| Compound | Space group | System | Method | Result | observed |
|---|---|---|---|---|---|
| chalcopyrite CuBSe<sub>2</sub> | - | - | hybrid DFT (HSE06) | theoretical smallest direct gap 2.38 eV; crystal density 5.68 g cm⁻³; decomposition energy (negative if stable) -8 meV/atom | - |
| NaNb3O8 | P21/m | W on Nb's site | the study of a defect in HSE06 (on r2SCAN's structures) | HSE06 depth of the defect's deepest level from the nearer band edge 0.71 eV; HSE06 donor transition level of the dopant below the conduction-band minimum 0.71 eV | - |
| trigonal Ti<sub>6</sub>CO<sub>2</sub> | P-31m | interstitial fluorine | DFT (r2SCAN) | F binding energy (one added atom) 3.39 eV; volume occupied by a single inserted F atom 4.1 Å³; change in total magnetic moment of the cell on adding one F atom 0.00 μ_B | - |
| Ca3CuAg | Pmc21 | (110) surface | r2SCAN+rVV10 | surface energy σ 0.80 J/m² | - |
| rhombohedral silver scandium indium fluoride AgSc<sub>8</sub>In<sub>7</sub>F<sub>48</sub> | R-3 | - | hybrid DFT (HSE06) | theoretical energy gap 3.16 eV | - |
| orthorhombic iron nitride FeN<sub>2</sub> | Pnnm | - | DFT (r2SCAN) | largest site-resolved magnetic moment 1.83 μ_B; spontaneous magnetization 0.91 T; magnitude of the spin polarization at the Fermi level 33 %; energy of the lowest non-ferromagnetic order relative to the ferromagnetic state 21 meV per magnetic atom | - |
| SrLa8MgSi6O26 | P3 | - | DFT (r2SCAN) | volume per atom 13.6 Å³/atom | - |
| Li8TaNb7O24 | R3 | - | hybrid DFT (HSE06) | theoretical energy gap 5.15 eV | - |
| orthorhombic cesium manganese sulfide Cs<sub>2</sub>MnS<sub>2</sub> | Ibam | - | hybrid DFT (HSE06) | theoretical energy gap 3.40 eV | - |
| rocksalt BaO | Fm-3m | - | r2SCAN+rVV10 | depth of the hole polaron level 1.15 eV; STH binding energy 0.14 eV | - |
| LiNbO3-type ZnTiO<sub>3</sub> | - | - | hybrid DFT (HSE06) | theoretical smallest direct gap 4.64 eV | ZnTiO3 (R-3): band gap 3.1 eV |
| tetragonal ScAsS | P4/nmm | - | r2SCAN+rVV10 | energy cost of the most favourable interchange of two atoms of different species 3.84 eV | - |
| tetragonal dysprosium nickel borocarbide (DyNi2B2C) | I4/mmm | - | DFT (r2SCAN) | volume per atom 10.7 Å³/atom | - |
| orthorhombic Zn<sub>2</sub>SnSiN<sub>4</sub> | Pmn2<sub>1</sub> | substitutional indium on the silicon site | the study of a defect (r2SCAN, against HSE06's band edges, with one trapped carrier's self-interaction removed) | formation energy of the defect with the Fermi level at mid-gap, under growth conditions that favour it 1.88 eV | - |
| GeF3 | Fm-3m | - | DFT (r2SCAN) | net spin moment 0.00 Bohr magnetons per atom | - |
| monoclinic ordered Mg<sub>0.0625</sub>Zn<sub>0.9375</sub>O | Cm | - | B3LYP | formation energy -1.75 eV/atom | - |